First-principles data

pristine tungsten (100) surface, one impact of a neutral 15 eV He atom, incident along the normal, on a line that passes 1.65 Å from W at the top and 1.80 Å from W at the top, slab at 0 K, at the moment of the greatest force on the projectile | r²SCAN (remark: not checked against measurements; one trajectory, not a mean) | potential energy (relative to the slab at rest and the projectile far away): 14.11 eV
slab model of the tetragonal Hf₀.₅Zr₀.₅O₂ (101) surface (P42/nmc, free-standing, 6 cation layers), indexed on a 3.6 × 3.6 × 5.2 Å cell, Hf and Zr in alternate planes, bare, doped with 2 Gd for Hf and 1 O vacancy per 45 Å² cell, dopants in the outermost cation layer | LDA on r²SCAN+rVV10 geometries (remark: the same calculation in r2SCAN+rVV10 missed its lab check; the doped film is only metastable; the doped film is only metastable with the dopants in the middle) | segregation energy from the film's middle (negative if favorable): -0.652 eV per Gd
TlCu₄Se₃ (P4/mmm), r²SCAN geometry | r²SCAN + Boltzmann transport with a constant relaxation time (remark: this method missed its lab check on Hall coefficients for a constant mean free path; the mean Hall coefficient's sign depends on the scattering that is assumed; so anisotropic that a polycrystal's value can lie far from the mean) | ordinary weak-field Hall coefficient at 295 K (negative if electron-like) (field along a): -4.25 ×10⁻¹⁰ m³/C | ordinary weak-field Hall coefficient at 295 K (negative if electron-like) (field along c): 3.21 ×10⁻¹⁰ m³/C | ordinary weak-field Hall coefficient at 295 K (negative if electron-like) (averaged over directions): -1.76 ×10⁻¹⁰ m³/C
the aqueous conversion of [CeF2(OH)(H2O)2] (distorted trigonal bipyramidal, doublet) to [CeF2(OH)(H2O)] (tetrahedral, doublet), balanced by liquid water | LC-ωPBE-D3(BJ)/SMD//B3LYP-D4 with no outer waters (remark: not checked against measurements) | standard Gibbs energy change at 25 °C: 0.3 kJ/mol